individual silver atom adsorbed on the (111) surface of platinum under an equibiaxial compressive strain of 1.5%
functional: RPBE
remark: not checked against measurements
adatom migration barrier for hopping in the most favorable direction: 0.090 eV

chromium adatom on osmium (0001)
functional: PBEsol
remark: the same calculation in r2SCAN+rVV10 missed its lab check on barriers; functionals disagree on its spin
adatom migration barrier for hopping in the most favorable direction: 0.386 eV

isolated Ru adatom on Ag(111) under 3% biaxial tensile strain
functional: PBEsol
remark: not checked against measurements
adatom migration barrier for hopping in the most favorable direction: 0.032 eV

individual Pt atom on an uncovered MgO(100) substrate
functional: PBEsol
remark: the same calculation in r2SCAN+rVV10 missed its lab check on barriers
adatom migration barrier for hopping in the most favorable direction: 1.009 eV

Al self-adatom on Al(111) with 25 at.% Co in the outermost layer
functional: RPBE
remark: not checked against measurements; the adatom is partly embedded, or the surface buckles under it; probably depends on the cell's size; the clean slab's structure differs between functionals; the added element's arrangement is assumed
adatom migration barrier for hopping in the most favorable direction: 1.315 eV

single W adatom on the Ru(0001) surface alloy with 25 at.% Zn in the outermost layer
functional: PBEsol
remark: not checked against measurements; the added element's arrangement is assumed
adatom migration barrier for hopping in the most favorable direction: 1.808 eV

adsorbed W monomer on fully F-capped Si(111) (one F per topmost Si)
functional: PBEsol
remark: the same calculation in r2SCAN+rVV10 missed its lab check on barriers; the adatom is metastable, as it's lower once it enters or rearranges the surface; it may sink or react before it hops; an idealized termination
adatom migration barrier for hopping in the most favorable direction: 1.577 eV

a single Al adatom on Cu(110) under 3% of biaxial tension
functional: PBEsol
remark: not checked against measurements; the adatom is metastable, as it's lower once it enters or rearranges the surface
adatom migration barrier for hopping in the most favorable direction: 0.169 eV
Ed (hopping, second easiest direction): 1.132 eV
activation energy for adatom exchange with a surface atom: 0.192 eV

magnesium adatom on molybdenum (100)
functional: r²SCAN+rVV10
remark: this method missed its lab check on barriers; the slab's magnetism may be an artefact
adatom migration barrier for hopping in the most favorable direction: 0.458 eV

individual platinum atom adsorbed on the (111) surface of nickel under an equibiaxial compressive strain of 1.5%
functional: r²SCAN+rVV10
remark: not checked against measurements
adatom migration barrier for hopping in the most favorable direction: 0.101 eV

isolated Ni adatom on Ta(110) under 3% biaxial tensile strain
functional: r²SCAN+rVV10
remark: not checked against measurements; the program warned about an electronic state
adatom migration barrier for hopping in the most favorable direction: 0.532 eV

a single Bi adatom on Nb(110)
functional: PBEsol
remark: the same calculation in r2SCAN+rVV10 missed its lab check on barriers
adatom migration barrier for hopping in the most favorable direction: 0.328 eV

isolated Zn adatom on the clean (001) surface of tetragonal β-Mo2N-type W2N
functional: rev-vdW-DF2
remark: the same calculation in r2SCAN+rVV10 missed its lab check on barriers; a lower route may have been missed; the surface is metastable, as it has a lower form
adatom migration barrier for hopping in the most favorable direction: 0.763 eV
Ed (hopping, second easiest direction): 0.791 eV

bismuth adatom on gold (111)
functional: RPBE
remark: the same calculation in r2SCAN+rVV10 missed its lab check on barriers
adatom migration barrier for hopping in the most favorable direction: 0.151 eV

single Au atom adsorbed on the bare (-111) surface of monoclinic HfO2
functional: r²SCAN+rVV10
remark: this method missed its lab check on barriers
adatom migration barrier for hopping in the most favorable direction: 0.399 eV
Ed (hopping, second easiest direction): 0.541 eV

single Ti adatom on bare CoSi2(111), ending in a Si-Co-Si trilayer
functional: RPBE
remark: the same calculation in r2SCAN+rVV10 missed its lab check on barriers
adatom migration barrier for hopping in the most favorable direction: 1.612 eV